RPBE predicts that trigonal Cu2InAlO4 (P-3m1) (under uniaxial strain of +1.2% in the [1-100] direction) has a computed Eg (direct) of 1.278 eV.
HSE03 gives Ge7Si (Cmm2) (+2% biaxial strain in the (001) plane) a computed Eg (direct) of 0.344 eV.
DFT-PBE predicts that rhombohedral chromium(III) fluoride (CrF3) (R-3c) (in the MoF3 lattice) has a computed Eg (direct) of 1.377 eV.
PBE0@PBE predicts that cubic Cs2AgSbF6 (Fm-3m) has a computed Eg (direct) of 5.399 eV.